With optB88-vdW, we obtain for ordered In0.5Ga0.5N (space group No. 166) a formation enthalpy of -0.07 eV per atom.

With DFT-PBEsol, we obtain for Zr2Hf3CN4 (space group No. 71) (+1.2% biaxial strain in the (001) plane) a largest Zr–ligand distance in the first coordination shell of 2.295 Å and an out-of-plane strain ε_⊥ for the (001) orientation of -0.760 %.